First-principles data

At the r2SCAN, of the electrons alone, at long wavelengths level, rhombohedral MgGaCl$_{3}$ (space group R3c) shows a birefringence of 0.024 and a refractive index of 1.914.
At the r2SCAN, of the electrons alone, at long wavelengths level, hexagonal LiAlGeO$_{4}$ (space group P6$_{4}$22) shows a birefringence of 0.001 and a refractive index of 1.566.